1. zinc-blende BeTe (110)/cubic Ge (110) heterostructure, lattice match 2: r²SCAN+rVV10 with dielectric-dependent hybrid r²SCAN band edges (remark: this method missed its lab check) E_v(film) - E_v(substrate) -1.14 eV, E_c(film) - E_c(substrate) 0.97 eV
2. film of TiFe on GaAs (110): r²SCAN with HSE06 band edges (remark: this method failed its lab check) n-type SBH 0.25 eV, p-type SBH 0.97 eV
3. 4H-SiC–a-Ba₀.₈Hf₀.₂O₁.₂ interface: dielectric-dependent PBE0 (remark: a learned potential made the glass) calculated forbidden gap width of the dielectric 4.222 eV
4. cubic Nb₃Pt (100)/orthorhombic antiperovskite Ba₃GeO (010) Schottky contact: r²SCAN+rVV10 with HSE06 band edges (remark: this method failed a lab check: a barrier's change between two metals on one substrate) n-type SBH 0.60 eV, p-type SBH -0.02 eV